First-principles data

According to revPBE, the (10-10) surface of wurtzite CdS in P63mc (3.6 Å film) (remark: doubtful: it includes the strain energy of another functional's geometry) has a surface energy of 0.25 J/m².
According to revTPSS, CMgO3(110) surface in Pnma (7.0 Å film) (remark: doubtful: it includes the strain energy of another functional's geometry) has a surface energy of 0.68 J/m².
At the PBEsol level, CoFeNi(100) surface in I4mm (3.7 Å film) shows a surface energy of 2.74 J/m².
At the PBEsol level, ilmenite-type NiO3Ti(0001) surface (4.5 Å film) (remark: doubtful) shows a surface energy of 1.96 J/m².
At the PET-OMAD-S (machine-learned potential) level, Ag2Li3(110) surface in P4/mmm (6.7 Å film) shows a surface energy of 0.66 J/m².
According to MACE-MPA-0 (machine-learned potential), CuPt-ordered In0.5Ga0.5As(11-20) surface (8.3 Å film) has a surface energy of 0.45 J/m².
At the PBE+D3(BJ) level, chalcopyrite P2SnZn(110) surface in I-42d (7.9 Å film) (remark: doubtful: it includes the strain energy of another functional's geometry) shows a surface energy of 0.96 J/m².
At the r2SCAN level, B1 PbSe(001) surface (15.4 Å film) (remark: doubtful: it includes the strain energy of another functional's geometry) shows a surface energy of 0.24 J/m².
According to PET-OMAD-S (machine-learned potential), the (11-20) surface of Si2CGe in P3m1 (6.9 Å film) has a surface energy of 0.56 J/m².
At the PET-MAD-S 1.6 (machine-learned potential) level, Pb4S4SeSn(100) surface in I4mm (8.5 Å film) shows a surface energy of 0.22 J/m².
According to LDA, Pt2Mo-type Ni2V(100) surface in Immm (6.2 Å film) (remark: doubtful: it includes the strain energy of another functional's geometry) has a surface energy of 3.23 J/m².
At the PBEsol level, the (010) surface of HfZrCN in P21/m (8.1 Å film) shows a surface energy of 3.33 J/m².
At the PET-OMAD-S (machine-learned potential) level, beta-MoSi2(0001) surface in P6222 (10.9 Å film) shows a surface energy of 1.89 J/m².
At the PBE level, tetragonal Si2W(100) surface (6.5 Å film) shows a surface energy of 2.69 J/m².
At the WC level, the (010) surface of Ta3CN2 in Amm2 (9.0 Å film) (remark: doubtful: it includes the strain energy of another functional's geometry) shows a surface energy of 3.88 J/m².
Experimentally, Au (Fm-3m) has a mean surface energy of 1.35 J/m² (solid-vapor interface). At the LDA level, face-centered cubic Au(110) surface (17.2 Å film) shows a surface energy of 1.43 J/m².
At the MS2 level, the (010) surface of CsRbSiBrI5 in Imm2 (11.9 Å film) (remark: doubtful: it includes the strain energy of another functional's geometry) shows a surface energy of 0.08 J/m².
According to PBE, the (001) surface of Ti3Sn in Cmcm (7.1 Å film) has a surface energy of 1.63 J/m².
At the PBE level, the (110) facet of thortveitite (O7Sc2Si2) in C2/m (10.2 Å film) (remark: doubtful: it includes the strain energy of another functional's geometry) shows a surface energy of 0.77 J/m².
According to PBEsol, MoTi(010) surface in Cmmm (13.9 Å film) has a surface energy of 2.41 J/m².
At the PBEsol level, AgSiY(10-10) surface in P-62m (12.0 Å film) shows a surface energy of 1.67 J/m².
At the optB88-vdW level, the (001) surface of Ti5Te4 in I4/m (7.4 Å film) (remark: doubtful: it includes the strain energy of another functional's geometry) shows a surface energy of 1.18 J/m².
According to SevenNet-l3i5 (machine-learned potential), GeN2OSi(010) surface in Cc (5.6 Å film) has a surface energy of 1.84 J/m².
According to PBEsol, ordered In0.5Ga0.5Sb(11-20) surface in P3m1 (4.5 Å film) (remark: doubtful: it includes the strain energy of another functional's geometry) has a surface energy of 0.40 J/m².